DFT results

Calculations on Rb6Te5Se (space group P31m) with r2SCAN yield a formation energy of -1.0 eV per atom. With r²SCAN+D3(BJ)-ATM, we obtain for ScTi3In3 (space group P63/m, #176) (remark: doubtful: it includes the strain energy of another functional's geometry) a formation energy of -0.3 eV per atom. Calculations on Zr5Ti2N7 (space group I4/mmm, #139) with LDA (remark: doubtful: it includes the strain energy of another functional's geometry) yield a formation energy of -2.1 eV per atom. Calculations on BaBF5 (space group Pmn21, #31) with HSE06 yield a formation energy of -3.5 eV per atom. Calculations on SnPt2O6 (space group C2/m) with rev-vdW-DF2 yield a formation energy of -1.0 eV per atom. Calculations on Ti6Rh8NiPd (space group I4/mmm, #139) with LDA (remark: doubtful: it includes the strain energy of another functional's geometry) yield a formation energy of -0.6 eV per atom. Calculations on HfZr2TiTe8 (space group P2/m, #10) with rev-vdW-DF2 (remark: doubtful: it includes the strain energy of another functional's geometry) yield a formation energy of -0.8 eV per atom. With HSE06, we obtain for In2AlSb3 (space group Cmc21, #36) (remark: doubtful: it includes the strain energy of another functional's geometry) a formation energy of 0.0 eV per atom. With HSE06, we obtain for RuCo2Ni2RhAl6 (space group Pmm2, #25) a formation energy of -0.8 eV per atom. Calculations on Mg2PtAg3O6 (space group C2/m) with MACE-MPA-0 (machine-learned potential) yield a formation energy of -1.3 eV per atom. Calculations on AsSBr (space group P21/m, #11) with r²SCAN+D3(BJ) yield a formation energy of -0.4 eV per atom. With PBEsol, we obtain for La3NOS2 (space group C2/m, #12) a formation energy of -2.4 eV per atom. Calculations on IrGaGe2 (space group Cmcm, #63) with LDA (remark: doubtful: it includes the strain energy of another functional's geometry) yield a formation energy of -0.3 eV per atom. Calculations on Sc4RhGa3 (space group P4/mmm, #123) with r²SCAN+SOC (remark: doubtful: it includes the strain energy of another functional's geometry) yield a formation energy of -0.8 eV per atom. With LAK, we obtain for Rb3K5Pd4S4Se4 (space group P1) (remark: doubtful: it includes the strain energy of another functional's geometry) a formation energy of -1.1 eV per atom. Calculations on Y3PtZn3Si2 (space group P-62m, #189) with MS1 (remark: doubtful: it includes the strain energy of another functional's geometry) yield a formation energy of -0.8 eV per atom. With PET-MAD-S 1.6 (machine-learned potential), we obtain for CaTi2N3 (space group Immm, #71) a formation energy of -1.7 eV per atom. With LDA, we obtain for BaSrRu2O6 (space group P63/mmc, #194) (remark: doubtful: it includes the strain energy of another functional's geometry) a formation energy of -2.2 eV per atom. Calculations on AlInCu (space group Ima2) with MACE-MPA-0 (machine-learned potential) yield a formation energy of 0.0 eV per atom. Calculations on a sheet of Y2GeCl2 (space group R-3m) (1 layer) with LDA (remark: doubtful: it includes the strain energy of another functional's geometry) yield a formation energy of -1.8 eV per atom. With PET-OMAD-S (machine-learned potential), we obtain for AgCuZnGeTe4 (space group I-4) a formation energy of -0.1 eV per atom. With r2SCAN, we obtain for Pt2PdIn4 (space group R-3m, #166) a formation energy of -0.5 eV per atom. With r²SCAN+rVV10, we obtain for Zr2SnMo3Se12 (space group P312, #149) (remark: doubtful: it includes the strain energy of another functional's geometry) a formation energy of -0.7 eV per atom. Calculations on Sc3Zr3MnBi2 (space group P-62m) with PBEsol yield a formation energy of -0.4 eV per atom. Calculations on GeSi2O6 (space group C2/c) with r2SCAN yield a formation energy of -2.6 eV per atom. With HSE06, we obtain for Cd2SSe (space group Pmmn, #59) (remark: doubtful: it includes the strain energy of another functional's geometry) a formation energy of -0.6 eV per atom. With PBEsol, we obtain for In4AgAu7Bi2Sb2 (space group Cm, #8) a formation energy of -0.1 eV per atom. With r2SCAN, we obtain for BaGaF5 (space group C2/c, #15) a formation energy of -3.5 eV per atom. With r²SCAN+D3(BJ)-ATM+SOC, we obtain for BaGaSbF (space group P4/nmm, #129) a formation energy of -1.9 eV per atom. With HSE06, we obtain for Sn4Ge4SeSTe6 (space group P-1) a formation energy of -0.2 eV per atom. With PBEsol, we obtain for CsRb2Ag3BiSb (space group R3m, #160) a formation energy of -0.3 eV per atom. With r2SCAN, we obtain for KYSiS4 (space group P21, #4) a formation energy of -1.7 eV per atom.